{"formula": "Au2BiTl", "sg": "P-6m2", "xc": "PBEsol with the coupling to phonons", "γ [mJ/(mol K²)]": 5.75}
{"formula": "Be2Pd5Sc", "sg": "I4/mmm", "xc": "PBEsol with the coupling to phonons", "γ [mJ/(mol K²)]": 7.00}
{"formula": "CuLuSn", "sg": "P6_3mc", "xc": "PBEsol with the coupling to phonons", "γ [mJ/(mol K²)]": 1.04}
{"formula": "PtSeTh", "sg": "P4/nmm", "xc": "PBEsol with the coupling to phonons", "γ [mJ/(mol K²)]": 3.79}
{"formula": "TiW2", "sg": "I4/mmm", "xc": "PBEsol with the coupling to phonons", "γ [mJ/(mol K²)]": 10.77}
{"formula": "Au5Cu", "sg": "P-62m", "xc": "PBEsol with the coupling to phonons", "γ [mJ/(mol K²)]": 5.29}
{"formula": "TiTa2W", "sg": "F-43m", "xc": "PBEsol with the coupling to phonons", "γ [mJ/(mol K²)]": 28.42}
{"formula": "LiNb2S4", "sg": "P-3m1", "xc": "PBEsol with the coupling to phonons", "γ [mJ/(mol K²)]": 10.50}
{"formula": "CdPbSbTa", "sg": "P4/nmm", "xc": "PBEsol with the coupling to phonons", "γ [mJ/(mol K²)]": 6.68}
{"formula": "Ra2SiZn", "sg": "P6_3/mmc", "xc": "PBEsol with the coupling to phonons", "γ [mJ/(mol K²)]": 8.34}
{"formula": "B2ReTa2", "sg": "P4/mbm", "xc": "PBEsol with the coupling to phonons", "γ [mJ/(mol K²)]": 5.55}
{"formula": "Tc2Os", "sg": "P63/mmc", "xc": "PBEsol with the coupling to phonons", "γ [mJ/(mol K²)]": 9.95}
{"formula": "Li2RhIn", "sg": "F-43m", "xc": "PBEsol with the coupling to phonons", "γ [mJ/(mol K²)]": 4.11}
{"formula": "BReW", "sg": "Ima2", "xc": "PBEsol with the coupling to phonons", "γ [mJ/(mol K²)]": 6.21}
{"formula": "NiAs-type AlAs", "sg": "P63/mmc", "xc": "PBEsol with the coupling to phonons", "γ [mJ/(mol K²)]": 1.37}
{"formula": "Ba2CdLi", "sg": "Fm-3m", "xc": "PBEsol with the coupling to phonons", "γ [mJ/(mol K²)]": 14.72}